DFT-HSE06 predicts that monoclinic ordered Mg0.4Zn0.6O [Cm, no. 8] (constrained to the Cd2Zn3O5 lattice) has a lowest optical phonon at the zone centre (negative if imaginary) of 115.8 cm⁻¹. DFT-PBEsol predicts that trigonal dititanium carbide [R-3m, no. 166] has a formation energy of -0.71 eV/atom. DFT-HSE06 predicts that tetragonal BaCuGe3 [I4mm, no. 107] (constrained to the BaAuGe3 lattice) has a lowest optical phonon at the zone centre (negative if imaginary) of 88.02 cm⁻¹. DFT-PBEsol gives stannite Cu2ZnGeSe4 [I-42m] (-2.4% uniaxial strain along [100]) an energy relative to the unstrained cell of 1.846 meV/atom and a uniaxial stress, positive in tension of -1.135 GPa. optB88-vdW predicts that Ba2SrCa3As6 [R32] has a shear modulus (Hill average) of 24.59 GPa, a Young's modulus (Hill average) of 61.69 GPa, a highest zone-centre vibration of the computed cell of 216.0 cm⁻¹, an energy of mixing from BaCaAs2 and SrCaAs2 in the P-6m2 structure of 7.237 meV/atom, a Poisson's ratio (Hill average) of 0.254 and a longitudinal speed of sound in a polycrystal of 4.242 km/s. HSE03+SOC predicts that Mo4RhPt3 [Amm2] has a volume of 14.7 Å³/atom. DFT-HSE06 gives marcasite-type ruthenium dinitride (+1.5% axial strain in the [001] direction) a computed band gap of 0.00 eV. HISS predicts that hexagonal ScHfN2 [P6_3/mmc, no. 194] has a density of states within about 0.2 eV of the Fermi level of 0.210 states/eV per atom. DFT-HSE06 predicts that GaIn2BP4 [Pm] has a computed band gap of 1.13 eV. r2SCAN+rVV10 gives monoclinic WPt2Se4Te2 [C2/m, no. 12] a density of states within about 0.2 eV of the Fermi level of 0.741 states/eV per atom, a shear modulus (Hill average) of 20.41 GPa, a Young's modulus (Hill average) of 53.21 GPa and a Poisson's ratio (Hill average) of 0.303. DFT-HSE06 predicts that hexagonal Ti2InO [P6_3/mmc, no. 194] has a computed band gap of 0.00 eV. AM05+U predicts that trigonal TiPd2O6 [P-31m, no. 162] (remark: doubtful) has a mean electronic relative permittivity of 14.42 and a long-wavelength refractive index (mean over directions) of 3.798. MS-B86bl predicts that tetragonal MgScSn2 [P4/mmm, no. 123] has a computed band gap of 0.00 eV. HISS+SOC predicts that monoclinic CuZnGaSe3 [Cm, no. 8] has a computed smallest direct gap of 1.601 eV. r2SCAN+rVV10 gives trigonal Ti2MoAlC2 [P3m1, no. 156] (remark: doubtful: it includes the strain energy of another functional's geometry) a formation energy of -0.70 eV/atom. optB88-vdW gives MoP [P-6m2] (+1.2% shear strain between [11-20] and [0001]) a density of states within about 0.2 eV of the Fermi level of 0.414 states/eV per atom, a mean Fermi velocity of 5.896 10⁵ m/s, an energy relative to the unstrained cell of 1.021 meV/atom and a shear stress of 1.853 GPa. TPSS gives orthorhombic IrPtGeSi [Pmc2_1, no. 26] a density of states within about 0.2 eV of the Fermi level of 0.142 states/eV per atom. optB86b-vdW gives orthorhombic Ag2CuSnS4 [Fmm2, no. 42] (remark: doubtful: it includes the strain energy of another functional's geometry) a formation energy of -0.30 eV/atom. DFT-r2SCAN predicts that SnGeSi6 [P-42m] (-2.4% biaxial strain in the (001) plane) has a strain normal to the (001) plane of 1.786 %. DFT-PBEsol predicts that Ag4Au2TaNbS8 [P-4m2] (-3% biaxial strain in the (001) plane) has an energy relative to the unstrained cell of 11.47 meV/atom and a mean in-plane stress, positive in tension of -2.516 GPa. DFT-PBEsol predicts that cubic ordered NaBr0.75I0.25 [Pm-3m, no. 221] has a mean electronic relative permittivity of 3.066, a long-wavelength refractive index (mean over directions) of 1.751 and a birefringence (extraordinary less ordinary index) of 0.000. DFT-HSE06 predicts that tetragonal Ta3Mg [P4/mmm, no. 123] has a formation energy of 0.22 eV/atom. HISS gives monoclinic In2ZnHfN4 [Pm, no. 6] a computed band gap of 2.38 eV. DFT-r2SCAN predicts that NaO4Cl [I-42m] has a computed band gap of 6.50 eV. MACE-MPA-0 (machine-learned potential) gives orthorhombic CrIr5 [Cmmm, no. 65] (remark: without LO-TO splitting) a highest zone-center phonon frequency of 219 cm-1. DFT-r2SCAN predicts that orthorhombic calcium dioxide (CaO2) [Cmcm, no. 63] has a volume of 14.0 Å³/atom. DFT-HSE06 predicts that trigonal Ba3NbSn2O9 [P-3m1, no. 164] has a volume of 14.5 Å³/atom. DFT (LDA) predicts that tetragonal Al4NAs2Sb [I-4, no. 82] (remark: without LO-TO splitting) has a highest zone-center phonon frequency of 565 cm-1. DFT-PBEsol gives hexagonal Ag5Sn [P-62m, no. 189] ((0001) in-plane biaxial strain of +2%) (remark: without LO-TO splitting) a highest zone-center phonon frequency of 166 cm-1. Measurements on HfO2 (phase not stated) find a formation enthalpy of -1120 kJ/mol (298 K). DFT-PBEsol predicts that orthorhombic hafnium dioxide (HfO2) [Pca2_1, no. 29] has a formation energy of -3.55 eV/atom. PET-OMAD-S (machine-learned potential) gives MgHg3S2Te2 [Amm2] a shear modulus (Hill average) of 9.85 GPa, a Young's modulus (Hill average) of 27.58 GPa, a Poisson's ratio (Hill average) of 0.400, a longitudinal speed of sound in a polycrystal of 2.969 km/s, a transverse speed of sound in a polycrystal of 1.210 km/s and an elastic Debye temperature of 132.5 K. DFT-PBEsol gives orthorhombic LaAuSi [Pmma, no. 51] a formation energy of -0.78 eV/atom.